First-principles data

Compound	Space group	Functional	Result
PbSi<sub>2</sub>O<sub>5</sub>	Pnna	HSE	average volume per atom 14.5 Å^3/atom
Ti<sub>5</sub>ZrN<sub>6</sub>	C2/m	r²SCAN	shear modulus μ 184 GPa; Young's modulus of elasticity 453 GPa